formula  space group  method  result
calcium zinc oxysulfide  P6$_{3}$mc  DFT-r2SCAN  Bader partial charge averaged over Ca sites 1.57 e; Bader partial charge averaged over Zn sites 1.03 e; Bader partial charge averaged over O sites -1.42 e; Bader partial charge averaged over S sites -1.17 e
TlAuS2  P4/mbm  r²SCAN+rVV10  Bader partial charge averaged over Tl sites 0.64 e; Bader partial charge averaged over Au sites 0.37 e; Bader partial charge averaged over S sites -0.50 e
CuSbV  I4/mmm  DFT-r2SCAN  Bader partial charge averaged over V sites 0.80 e; Bader partial charge averaged over Cu sites -0.30 e; Bader partial charge averaged over Sb sites -0.49 e
Sr6CuBi2  P-62m  r²SCAN+rVV10  Bader partial charge averaged over Sr sites 1.19 e; Bader partial charge averaged over Cu sites -2.82 e; Bader partial charge averaged over Bi sites -2.16 e
CrRh$_{4}$  I4/mmm  DFT-r2SCAN  Bader partial charge averaged over Cr sites 0.85 e; Bader partial charge averaged over Rh sites -0.21 e
AgRhSr$_{6}$  P$\bar{3}$1c  DFT-r2SCAN  Bader partial charge averaged over Sr sites 0.90 e; Bader partial charge averaged over Rh sites -3.15 e; Bader partial charge averaged over Ag sites -2.26 e
tetragonal DyPS4  I4_1/acd, #142  DFT-r2SCAN  Bader partial charge averaged over Dy sites 2.01 e; Bader partial charge averaged over P sites 1.68 e; Bader partial charge averaged over S sites -0.92 e
Ra2PbF6  Immm  DFT-r2SCAN  Bader partial charge averaged over Ra sites 1.75 e; Bader partial charge averaged over Pb sites 1.62 e; Bader partial charge averaged over F sites -0.85 e
Ra3Mg2As4  C2/m  r²SCAN+rVV10  Bader partial charge averaged over Ra sites 1.34 e; Bader partial charge averaged over Mg sites 1.55 e; Bader partial charge averaged over As sites -1.78 e
Ag$_{3}$Al$_{2}$Yb  Cmmm  DFT-r2SCAN  Bader partial charge averaged over Yb sites 1.45 e; Bader partial charge averaged over Ag sites -0.95 e; Bader partial charge averaged over Al sites 0.71 e
Ga$_{2}$IrLa$_{2}$  C2/m  DFT-r2SCAN  Bader partial charge averaged over La sites 1.39 e; Bader partial charge averaged over Ir sites -1.61 e; Bader partial charge averaged over Ga sites -0.59 e
Au$_{2}$Ca$_{3}$  R$\bar{3}$  DFT-r2SCAN  Bader partial charge averaged over Ca sites 1.32 e; Bader partial charge averaged over Au sites -1.98 e
CaIr$_{2}$TaV  I$\bar{4}$m2  DFT-r2SCAN  Bader partial charge averaged over Ca sites 1.41 e; Bader partial charge averaged over Ta sites 1.28 e; Bader partial charge averaged over V sites 1.11 e; Bader partial charge averaged over Ir sites -1.90 e
HoRhZn  Pnma  DFT-r2SCAN  Bader partial charge averaged over Ho sites 1.53 e; Bader partial charge averaged over Rh sites -1.46 e; Bader partial charge averaged over Zn sites -0.08 e
LaYAg2As4  P4mm  DFT-r2SCAN  Bader partial charge averaged over La sites 1.60 e; Bader partial charge averaged over Y sites 1.79 e; Bader partial charge averaged over Ag sites 0.02 e; Bader partial charge averaged over As sites -0.86 e
AgNi$_{2}$Zn$_{9}$  P4/mmm  DFT-r2SCAN  Bader partial charge averaged over Ni sites -0.29 e; Bader partial charge averaged over Ag sites -0.37 e; Bader partial charge averaged over Zn sites 0.11 e